First-principles data

Q: What does ωB97M-V/SMD//B3LYP-D4 give for the first transition state in the aqueous cleavage of the Ti-N bond of TiF3-NHTi(OH)3 (a cluster model of the oxidised surface of a nitride of Ti) by HF2⁻ (3 further explicit waters, etchant at 1 mol/L, a path on which the metal first binds the new group; at this point: Ti-F forms and H transfer)?
A: The WBI(Ti–N_leaving) is 0.45, the IAO net charge q(Ti) of the central atom is 1.61 e, the partial charge on the leaving nitrogen from intrinsic atomic orbital analysis is -0.94 e and the Wiberg bond index (WBI) for the incipient Ti–F bond is 0.20.